DFT results

Calculations on CH3CH2I adsorbed on Ru(0001) precovered with 2.9 PF3 per nm² (1.02 nm² cell) with rev-vdW-DF2 (remark: this method missed its lab check on clean surfaces) yield a chemisorption or physisorption energy (negative if bound) of -1.56 eV and an adsorption energy penalty vs. the clean surface (positive = weaker binding) of -0.13 eV.